r²SCAN gives NiZn5Zr (P4/mmm) a plasma frequency of 4.70 eV, a rms Fermi velocity of 5.97 ×10⁵ m/s, a resistivity times mean free path of 14.0 ×10⁻¹⁶ Ω m², a lowest plasma frequency of 4.60 eV, a highest plasma frequency of 4.75 eV and a resistivity times mean free path along best axis of 13.5 ×10⁻¹⁶ Ω m².

r2SCAN+rVV10 predicts that FeNbTe4 (Pmn21) has a states at the Fermi level per eV per atom of its element (Fe 3d) of 0.38, a states at the Fermi level per eV per atom of its element (Nb 4d) of 0.41, a states at the Fermi level per eV per atom of its element (Te 5s) of 0.009 and a states at the Fermi level per eV per atom of its element (Te 5p) of 0.24.